{"compound": "(O2)_i in a-InGaZnO4 (3 K/ps quench)", "system": "charge -2, as a peroxide ion, with O bonded to Zn at 2.19 Å, Zn at 2.22 Å, and O bonded to Ga at 2.03 Å, Ga at 2.04 Å, Zn at 2.32 Å", "method": "r2SCAN", "remark": "a learned potential made the glass", "internuclear separation of the bonded O–O pair [angstrom]": 1.491, "harmonic wavenumber of the highest localised defect vibration (host immobilised) [1/cm]": 839, "average net Bader charge on that O [e]": -0.71}